First-principles data

Crystal, Symmetry, Method, "Calculated direct bandgap E_g,dir (G0W0 with SOC) [eV]", Calculated offset of the smallest direct gap above the band gap in G0W0 with SOC [eV]
K3AuTe, Cmcm, G₀W₀@r2SCAN (with r2SCAN's spin-orbit coupling added), 3.21, 0.12
Bi3ScSe6, "P21/m, No. 11", G₀W₀@r2SCAN (with r2SCAN's spin-orbit coupling added), 0.89, 0.21
RbCaBr3, Pnma, G₀W₀@r2SCAN (with r2SCAN's spin-orbit coupling added), 7.12, 0.00
stibnite Sb2S3, Pnma, G₀W₀@r2SCAN (with r2SCAN's spin-orbit coupling added), 1.93, 0.07